When ZnRhSi2 in Pmmn is calculated with r2SCAN (remark: doubtful: it includes the strain energy of another functional's geometry), the energy of formation is -0.28 eV/atom.